Relaxed structures from a DFT study of Cu on Zn's site at the threading edge (a-type) dislocation in ZnO (P63mc)

They can include metastable forms and reference structures, such as a clean host or a free molecule. Learned potentials proposed many of the starting structures, and made any amorphous part.

The defect in the dipole's cell (CuO340Zn339, charge +1), relaxed in r2SCAN:
680
Lattice="27.3351 0 0 1.646 28.0585 -0.0001 0 0 10.4225" pbc="T T T"
Zn 6.287 9.135 0.004
Zn 7.696 12.091 0
Zn 27.13 20.288 0
Zn 22.917 25.507 0.002
Zn 19.529 25.584 -0.001
O 6.259 9.183 1.947
O 9.189 9.277 1.932
O 10.798 12.019 1.947
O 21.368 14.154 1.944
O 24.42 14.171 1.944
O 22.893 16.966 1.921
O 19.95 17.199 1.945
O 25.834 17.236 1.945
O 21.585 20.085 1.895
O 24.204 20.091 1.892
O 19.591 0.184 1.982
O 22.965 0.174 1.982
O 16.203 0.29 1.982
O 26.369 0.259 1.981
O 2.493 0.445 1.98
O 12.769 0.49 1.981
O 5.942 0.625 1.985
O 9.345 0.643 1.986
O 17.917 2.947 1.975
O 21.285 2.889 1.975
O 24.659 2.912 1.975
O 0.733 3.016 1.977
O 14.524 3.08 1.978
O 4.189 3.217 1.983
O 11.086 3.295 1.985
O 7.647 3.442 1.999
O 22.962 5.629 1.969
O 19.634 5.656 1.969
O 26.308 5.681 1.97
O 2.357 5.819 1.974
O 16.299 5.753 1.97
O 12.923 5.92 1.974
O 5.81 6.103 1.989
O 9.46 6.227 1.994
O 21.328 8.448 1.961
O 18.155 8.537 1.961
O 24.516 8.46 1.961
O 27.674 8.579 1.961
O 15.037 8.701 1.961
O 3.402 8.797 1.959
O 12.017 8.911 1.952
O 19.805 11.348 1.956
O 22.902 11.285 1.955
O 25.989 11.38 1.956
O 16.756 11.537 1.958
O 1.677 11.614 1.957
O 13.747 11.746 1.956
O 4.627 11.923 1.952
O 7.692 12.107 1.954
O 18.359 14.372 1.953
O 27.417 14.429 1.953
O 15.354 14.589 1.957
O 3.067 14.705 1.956
O 12.355 14.805 1.956
O 6.129 14.892 1.96
O 9.262 14.923 1.959
O 16.96 17.43 1.956
O 1.487 17.504 1.957
O 13.932 17.61 1.96
O 4.552 17.68 1.962
O 10.835 17.727 1.962
O 7.688 17.753 1.963
O 18.692 20.253 1.958
O 27.108 20.292 1.958
O 2.871 20.441 1.961
O 15.623 20.394 1.96
O 6.056 20.526 1.963
O 9.27 20.545 1.964
O 12.472 20.497 1.963
O 21.218 22.754 1.978
O 24.608 22.761 1.976
O 17.713 22.991 1.982
O 28.136 23.012 1.982
O 4.231 23.182 1.974
O 14.309 23.165 1.974
O 7.604 23.262 1.972
O 10.954 23.256 1.972
O 22.916 25.497 1.993
O 26.301 25.549 1.992
O 19.544 25.553 1.993
O 2.441 25.754 1.979
O 16.095 25.765 1.98
O 5.885 25.921 1.978
O 12.678 25.928 1.978
O 9.286 25.981 1.978
Cu 22.904 21.57 2.194
Zn 19.587 2.066 2.595
Zn 22.976 2.056 2.595
Zn 26.385 2.145 2.594
Zn 16.191 2.177 2.594
Zn 2.503 2.329 2.595
Zn 12.759 2.378 2.595
Zn 5.964 2.518 2.598
Zn 9.337 2.536 2.599
Zn 17.946 4.82 2.594
Zn 21.292 4.762 2.594
Zn 24.644 4.785 2.594
Zn 0.69 4.889 2.595
Zn 14.578 4.954 2.593
Zn 4.13 5.086 2.6
Zn 11.143 5.168 2.602
Zn 7.647 5.341 2.607
Zn 19.717 7.518 2.597
Zn 22.925 7.493 2.597
Zn 26.129 7.538 2.598
Zn 1.942 7.648 2.599
Zn 16.546 7.605 2.597
Zn 13.449 7.732 2.595
Zn 4.982 7.831 2.6
Zn 10.455 7.917 2.595
Zn 21.334 10.301 2.598
Zn 24.475 10.312 2.598
Zn 18.22 10.39 2.598
Zn 27.579 10.431 2.598
Zn 3.268 10.649 2.594
Zn 15.175 10.555 2.595
Zn 12.169 10.759 2.589
Zn 6.214 11.018 2.61
Zn 9.225 11.1 2.604
Zn 22.9 13.128 2.594
Zn 19.793 13.193 2.594
Zn 26.004 13.225 2.593
Zn 16.776 13.392 2.592
Zn 1.677 13.469 2.591
Zn 13.773 13.603 2.591
Zn 4.661 13.769 2.601
Zn 7.706 13.945 2.609
Zn 10.773 13.86 2.601
Zn 21.347 15.983 2.585
Zn 24.454 16.002 2.585
Zn 18.366 16.223 2.589
Zn 27.431 16.28 2.589
Zn 15.377 16.447 2.593
Zn 3.083 16.558 2.598
Zn 6.144 16.744 2.604
Zn 12.345 16.658 2.598
Zn 9.254 16.775 2.604
Zn 22.902 18.771 2.564
Zn 20.066 19.036 2.59
Zn 25.737 19.075 2.591
Zn 17.102 19.288 2.592
Zn 1.376 19.361 2.595
Zn 4.488 19.542 2.596
Zn 14.016 19.47 2.593
Zn 7.668 19.615 2.597
Zn 10.858 19.588 2.596
Zn 19.405 22.024 2.566
Zn 26.431 22.068 2.567
Zn 15.969 22.239 2.579
Zn 2.555 22.29 2.581
Zn 5.936 22.392 2.588
Zn 9.278 22.413 2.59
Zn 12.611 22.361 2.587
Zn 21.229 24.631 2.598
Zn 24.608 24.638 2.597
Zn 17.767 24.867 2.592
Zn 28.088 24.887 2.592
Zn 14.348 25.041 2.591
Zn 4.202 25.059 2.591
Zn 7.6 25.137 2.593
Zn 10.97 25.13 2.593
Zn 19.521 27.448 2.595
Zn 22.921 27.383 2.598
Zn 26.328 27.444 2.595
Zn 2.452 27.639 2.593
Zn 16.086 27.651 2.593
Zn 5.903 27.806 2.594
Zn 12.669 27.813 2.594
Zn 9.293 27.862 2.597
Zn 7.755 8.344 2.767
O 21.342 15.97 4.538
O 24.465 15.988 4.539
O 22.905 18.746 4.495
O 20.072 19.025 4.544
O 25.737 19.066 4.546
O 19.588 2.082 4.584
O 22.976 2.073 4.583
O 16.19 2.197 4.583
O 26.386 2.171 4.582
O 2.503 2.356 4.585
O 12.757 2.398 4.587
O 5.959 2.528 4.593
O 9.339 2.542 4.593
O 17.948 4.834 4.575
O 21.292 4.777 4.575
O 24.643 4.803 4.575
O 0.689 4.913 4.578
O 14.579 4.972 4.578
O 4.132 5.109 4.587
O 11.133 5.189 4.591
O 7.638 5.312 4.608
O 19.718 7.524 4.565
O 22.925 7.502 4.566
O 26.13 7.547 4.565
O 16.55 7.608 4.563
O 1.948 7.656 4.562
O 13.455 7.732 4.559
O 4.99 7.837 4.56
O 10.476 7.916 4.551
O 7.781 8.052 4.609
O 21.333 10.301 4.562
O 24.48 10.313 4.562
O 18.215 10.385 4.562
O 27.591 10.426 4.563
O 15.168 10.546 4.563
O 3.284 10.645 4.561
O 12.162 10.758 4.557
O 6.242 10.963 4.561
O 9.211 11.056 4.552
O 22.903 13.123 4.555
O 19.786 13.185 4.556
O 26.018 13.216 4.556
O 16.765 13.379 4.561
O 1.695 13.457 4.56
O 13.761 13.591 4.562
O 4.682 13.742 4.563
O 10.759 13.839 4.561
O 7.71 13.918 4.564
O 18.362 16.209 4.555
O 27.44 16.267 4.555
O 15.372 16.434 4.565
O 3.093 16.541 4.566
O 12.337 16.642 4.566
O 6.149 16.726 4.568
O 9.252 16.76 4.568
O 1.374 19.346 4.568
O 17.109 19.272 4.567
O 4.487 19.529 4.57
O 14.017 19.457 4.569
O 7.667 19.607 4.571
O 10.857 19.579 4.57
O 19.378 22.029 4.588
O 26.461 22.076 4.586
O 15.96 22.238 4.58
O 2.565 22.292 4.58
O 5.937 22.396 4.577
O 9.277 22.417 4.576
O 12.608 22.362 4.577
O 21.211 24.64 4.605
O 24.626 24.652 4.603
O 17.763 24.882 4.588
O 28.092 24.908 4.587
O 4.202 25.077 4.582
O 10.969 25.143 4.581
O 14.347 25.054 4.583
O 7.599 25.152 4.581
O 22.921 27.389 4.594
O 19.518 27.467 4.59
O 26.332 27.467 4.589
O 2.453 27.666 4.585
O 16.084 27.672 4.586
O 5.901 27.827 4.585
O 12.669 27.829 4.586
O 9.293 27.878 4.587
O 22.913 21.66 4.866
Zn 9.405 6.268 5.149
Zn 19.59 0.201 5.204
Zn 22.965 0.193 5.204
Zn 16.2 0.312 5.199
Zn 26.371 0.286 5.198
Zn 2.495 0.471 5.198
Zn 12.766 0.511 5.198
Zn 5.942 0.637 5.199
Zn 9.346 0.653 5.199
Zn 21.284 2.904 5.198
Zn 24.659 2.929 5.197
Zn 0.734 3.037 5.194
Zn 17.916 2.961 5.197
Zn 14.521 3.097 5.193
Zn 4.192 3.234 5.194
Zn 11.081 3.314 5.192
Zn 7.649 3.423 5.197
Zn 22.962 5.634 5.193
Zn 19.633 5.658 5.192
Zn 26.31 5.685 5.189
Zn 2.368 5.821 5.179
Zn 16.294 5.752 5.185
Zn 12.904 5.918 5.17
Zn 5.838 6.111 5.163
Zn 21.328 8.44 5.198
Zn 18.158 8.525 5.197
Zn 24.515 8.452 5.198
Zn 27.672 8.567 5.198
Zn 15.046 8.685 5.195
Zn 3.398 8.787 5.198
Zn 12.039 8.904 5.194
Zn 6.287 9.136 5.215
Zn 9.198 9.243 5.203
Zn 19.801 11.335 5.201
Zn 22.903 11.272 5.203
Zn 25.997 11.366 5.202
Zn 16.752 11.522 5.197
Zn 1.685 11.6 5.198
Zn 13.748 11.735 5.197
Zn 4.644 11.9 5.201
Zn 10.793 12.003 5.2
Zn 7.696 12.091 5.211
Zn 21.363 14.136 5.2
Zn 24.43 14.154 5.2
Zn 18.348 14.356 5.194
Zn 27.433 14.414 5.195
Zn 15.344 14.576 5.198
Zn 3.085 14.69 5.201
Zn 12.345 14.794 5.203
Zn 6.137 14.884 5.209
Zn 9.261 14.917 5.209
Zn 22.897 16.945 5.175
Zn 19.942 17.18 5.186
Zn 25.846 17.218 5.188
Zn 16.953 17.418 5.201
Zn 1.499 17.494 5.203
Zn 13.925 17.602 5.204
Zn 4.56 17.677 5.208
Zn 10.832 17.726 5.208
Zn 7.69 17.754 5.209
Zn 21.599 20.005 5.246
Zn 24.198 20.026 5.24
Zn 18.689 20.252 5.201
Zn 27.117 20.297 5.202
Zn 2.874 20.447 5.206
Zn 15.622 20.395 5.204
Zn 6.056 20.535 5.206
Zn 12.472 20.502 5.205
Zn 9.27 20.553 5.206
Zn 21.192 22.767 5.245
Zn 24.637 22.781 5.246
Zn 17.705 23.01 5.203
Zn 28.145 23.037 5.203
Zn 4.233 23.204 5.201
Zn 14.309 23.181 5.201
Zn 7.604 23.28 5.201
Zn 10.954 23.271 5.201
Zn 22.916 25.502 5.211
Zn 19.534 25.577 5.204
Zn 26.31 25.577 5.203
Zn 2.444 25.783 5.202
Zn 16.091 25.788 5.202
Zn 5.886 25.943 5.2
Zn 12.677 25.946 5.2
Zn 9.287 25.998 5.2
O 9.189 9.277 7.143
O 22.893 16.937 7.122
O 19.936 17.172 7.149
O 19.59 0.186 7.194
O 22.965 0.176 7.194
O 16.198 0.297 7.192
O 26.374 0.267 7.191
O 2.496 0.447 7.191
O 12.767 0.492 7.192
O 5.942 0.626 7.196
O 9.345 0.644 7.197
O 17.916 2.948 7.186
O 21.284 2.89 7.186
O 24.659 2.913 7.186
O 0.735 3.019 7.187
O 14.522 3.083 7.188
O 4.19 3.218 7.194
O 11.085 3.296 7.197
O 7.647 3.443 7.21
O 22.962 5.629 7.18
O 19.634 5.655 7.18
O 26.308 5.681 7.181
O 2.358 5.819 7.185
O 16.299 5.753 7.181
O 12.922 5.92 7.185
O 5.81 6.103 7.2
O 9.46 6.227 7.205
O 21.328 8.446 7.172
O 18.155 8.535 7.172
O 24.517 8.458 7.172
O 27.674 8.578 7.172
O 15.036 8.7 7.171
O 3.403 8.796 7.17
O 12.016 8.911 7.163
O 6.259 9.182 7.158
O 19.804 11.344 7.167
O 22.902 11.281 7.166
O 25.991 11.376 7.167
O 16.754 11.533 7.169
O 1.679 11.61 7.167
O 13.746 11.745 7.167
O 4.628 11.922 7.163
O 10.797 12.019 7.158
O 7.692 12.106 7.165
O 21.366 14.145 7.156
O 24.422 14.163 7.156
O 18.353 14.363 7.162
O 27.422 14.42 7.162
O 15.352 14.587 7.168
O 3.07 14.703 7.167
O 12.354 14.805 7.167
O 6.13 14.891 7.171
O 9.262 14.923 7.17
O 25.847 17.211 7.15
O 16.954 17.426 7.169
O 1.492 17.501 7.169
O 13.929 17.609 7.17
O 4.555 17.68 7.172
O 10.833 17.727 7.173
O 7.689 17.753 7.174
O 21.561 20.034 7.179
O 24.221 20.047 7.179
O 18.671 20.251 7.162
O 27.126 20.289 7.162
O 2.88 20.441 7.171
O 15.613 20.394 7.17
O 6.059 20.526 7.174
O 9.27 20.545 7.174
O 12.468 20.497 7.173
O 21.154 22.776 7.242
O 24.679 22.788 7.239
O 17.692 22.996 7.19
O 28.158 23.018 7.188
O 4.239 23.185 7.183
O 14.303 23.167 7.184
O 7.606 23.263 7.182
O 10.952 23.257 7.182
O 22.917 25.495 7.204
O 19.528 25.572 7.198
O 26.318 25.57 7.197
O 2.446 25.758 7.191
O 16.09 25.769 7.192
O 5.887 25.923 7.189
O 12.676 25.93 7.189
O 9.287 25.982 7.189
Zn 22.913 21.662 7.685
Zn 19.587 2.068 7.806
Zn 22.976 2.058 7.806
Zn 26.387 2.15 7.805
Zn 16.189 2.182 7.805
Zn 2.504 2.331 7.806
Zn 12.758 2.379 7.806
Zn 5.964 2.519 7.809
Zn 9.337 2.537 7.81
Zn 17.945 4.821 7.805
Zn 21.292 4.763 7.805
Zn 24.644 4.785 7.805
Zn 0.69 4.891 7.806
Zn 14.577 4.956 7.804
Zn 4.13 5.087 7.811
Zn 11.142 5.169 7.813
Zn 7.647 5.341 7.819
Zn 19.716 7.518 7.808
Zn 22.925 7.493 7.808
Zn 26.129 7.538 7.809
Zn 1.943 7.648 7.81
Zn 16.545 7.605 7.808
Zn 13.448 7.732 7.806
Zn 4.982 7.83 7.812
Zn 10.455 7.917 7.807
Zn 21.334 10.3 7.809
Zn 24.476 10.311 7.809
Zn 18.218 10.388 7.809
Zn 27.581 10.429 7.809
Zn 3.269 10.647 7.805
Zn 15.173 10.553 7.807
Zn 12.168 10.759 7.8
Zn 6.214 11.018 7.821
Zn 9.225 11.1 7.816
Zn 22.9 13.124 7.804
Zn 19.789 13.188 7.805
Zn 26.008 13.22 7.804
Zn 16.771 13.387 7.804
Zn 1.682 13.464 7.802
Zn 13.771 13.601 7.802
Zn 4.663 13.768 7.813
Zn 7.707 13.945 7.82
Zn 10.772 13.86 7.813
Zn 21.341 15.975 7.796
Zn 24.46 15.994 7.796
Zn 18.353 16.211 7.801
Zn 27.442 16.269 7.801
Zn 15.37 16.445 7.804
Zn 3.088 16.556 7.809
Zn 6.146 16.742 7.815
Zn 12.342 16.657 7.81
Zn 9.254 16.774 7.815
Zn 22.898 18.74 7.758
Zn 20.033 19.01 7.791
Zn 25.766 19.051 7.793
Zn 17.088 19.285 7.803
Zn 1.388 19.359 7.806
Zn 4.494 19.54 7.807
Zn 14.009 19.469 7.804
Zn 7.669 19.615 7.808
Zn 10.856 19.588 7.807
Zn 19.373 22.022 7.775
Zn 26.467 22.068 7.777
Zn 15.958 22.24 7.789
Zn 2.567 22.29 7.791
Zn 5.94 22.392 7.799
Zn 9.278 22.413 7.801
Zn 12.607 22.361 7.798
Zn 21.207 24.658 7.805
Zn 24.631 24.669 7.804
Zn 17.762 24.871 7.802
Zn 28.093 24.891 7.802
Zn 14.345 25.042 7.802
Zn 4.205 25.061 7.802
Zn 7.6 25.138 7.804
Zn 10.969 25.131 7.804
Zn 22.921 27.385 7.807
Zn 19.515 27.46 7.806
Zn 26.335 27.457 7.806
Zn 2.454 27.643 7.804
Zn 16.084 27.655 7.804
Zn 5.904 27.808 7.805
Zn 12.668 27.814 7.806
Zn 9.293 27.863 7.808
Zn 7.755 8.343 7.978
O 22.903 18.719 9.703
O 19.588 2.083 9.795
O 22.976 2.075 9.794
O 16.19 2.199 9.795
O 26.387 2.172 9.794
O 2.503 2.357 9.797
O 12.757 2.399 9.799
O 5.959 2.528 9.804
O 9.339 2.542 9.805
O 17.948 4.835 9.787
O 21.292 4.777 9.786
O 24.643 4.803 9.787
O 0.69 4.913 9.789
O 14.578 4.972 9.79
O 4.133 5.109 9.799
O 11.133 5.189 9.802
O 7.638 5.312 9.819
O 19.718 7.524 9.777
O 22.925 7.501 9.777
O 26.13 7.547 9.776
O 16.549 7.607 9.775
O 1.948 7.656 9.774
O 13.454 7.732 9.771
O 4.99 7.836 9.771
O 10.476 7.916 9.762
O 7.782 8.052 9.821
O 21.333 10.3 9.773
O 24.48 10.311 9.774
O 18.213 10.384 9.774
O 27.592 10.425 9.774
O 15.166 10.544 9.774
O 3.285 10.644 9.773
O 12.162 10.758 9.769
O 6.243 10.963 9.772
O 9.211 11.056 9.763
O 22.903 13.119 9.766
O 19.783 13.181 9.767
O 26.02 13.212 9.767
O 16.761 13.376 9.772
O 1.698 13.454 9.772
O 13.759 13.591 9.773
O 4.683 13.742 9.774
O 10.759 13.838 9.772
O 7.71 13.918 9.775
O 21.339 15.963 9.751
O 24.467 15.982 9.751
O 18.354 16.201 9.768
O 27.446 16.26 9.769
O 15.368 16.432 9.776
O 3.097 16.539 9.777
O 12.335 16.642 9.777
O 6.15 16.726 9.779
O 9.251 16.759 9.779
O 20.035 19.002 9.753
O 25.768 19.047 9.755
O 1.385 19.344 9.779
O 17.095 19.271 9.778
O 4.492 19.528 9.781
O 14.011 19.456 9.78
O 7.668 19.606 9.782
O 10.856 19.579 9.782
O 22.917 21.659 9.8
O 19.362 22.018 9.804
O 26.48 22.067 9.803
O 15.956 22.238 9.792
O 2.57 22.292 9.792
O 5.939 22.396 9.789
O 9.277 22.417 9.788
O 12.606 22.362 9.789
O 21.209 24.654 9.816
O 24.63 24.669 9.815
O 17.763 24.882 9.801
O 28.093 24.908 9.799
O 4.203 25.078 9.794
O 10.969 25.143 9.793
O 14.346 25.055 9.794
O 7.599 25.152 9.793
O 22.921 27.393 9.804
O 19.516 27.47 9.803
O 26.334 27.471 9.802
O 2.454 27.667 9.796
O 16.084 27.673 9.798
O 5.902 27.827 9.797
O 12.669 27.829 9.797
O 9.293 27.879 9.798
Zn 19.59 0.203 10.415
Zn 22.965 0.195 10.415
Zn 16.198 0.315 10.411
Zn 26.373 0.289 10.411
Zn 2.496 0.472 10.41
Zn 12.765 0.512 10.41
Zn 5.942 0.637 10.411
Zn 9.346 0.653 10.411
Zn 21.284 2.904 10.41
Zn 24.659 2.929 10.409
Zn 0.735 3.038 10.406
Zn 17.916 2.961 10.408
Zn 14.52 3.097 10.405
Zn 4.192 3.234 10.406
Zn 11.08 3.315 10.404
Zn 7.649 3.423 10.409
Zn 22.962 5.634 10.405
Zn 19.633 5.658 10.404
Zn 26.31 5.685 10.401
Zn 2.368 5.821 10.391
Zn 16.294 5.752 10.396
Zn 12.903 5.918 10.382
Zn 5.838 6.11 10.375
Zn 9.404 6.268 10.36
Zn 21.327 8.439 10.409
Zn 18.158 8.524 10.408
Zn 24.516 8.45 10.41
Zn 27.673 8.565 10.41
Zn 15.046 8.684 10.407
Zn 3.398 8.786 10.41
Zn 12.038 8.904 10.406
Zn 9.198 9.243 10.414
Zn 19.8 11.331 10.413
Zn 22.903 11.269 10.414
Zn 25.997 11.363 10.414
Zn 16.75 11.519 10.41
Zn 1.686 11.598 10.411
Zn 13.748 11.734 10.409
Zn 4.645 11.9 10.413
Zn 10.793 12.003 10.412
Zn 21.362 14.129 10.411
Zn 24.431 14.147 10.411
Zn 18.344 14.349 10.408
Zn 27.436 14.408 10.408
Zn 15.342 14.574 10.409
Zn 3.086 14.689 10.412
Zn 12.345 14.794 10.415
Zn 6.138 14.884 10.42
Zn 9.261 14.917 10.42
Zn 22.896 16.927 10.399
Zn 19.935 17.163 10.405
Zn 25.851 17.205 10.405
Zn 16.948 17.416 10.411
Zn 1.502 17.492 10.413
Zn 13.923 17.602 10.417
Zn 4.562 17.676 10.42
Zn 10.831 17.726 10.42
Zn 7.691 17.754 10.421
Zn 21.579 19.974 10.376
Zn 24.21 20.006 10.367
Zn 18.673 20.243 10.421
Zn 2.881 20.448 10.419
Zn 15.614 20.396 10.417
Zn 6.058 20.535 10.418
Zn 12.469 20.503 10.418
Zn 9.27 20.554 10.418
Zn 21.156 22.777 10.406
Zn 24.678 22.795 10.408
Zn 17.695 23.011 10.418
Zn 28.156 23.039 10.42
Zn 4.236 23.205 10.414
Zn 14.305 23.182 10.413
Zn 7.605 23.28 10.413
Zn 10.953 23.272 10.413
Zn 26.316 25.586 10.421
Zn 2.446 25.784 10.412
Zn 16.091 25.789 10.412
Zn 5.887 25.944 10.411
Zn 12.677 25.947 10.411
Zn 9.287 25.998 10.412
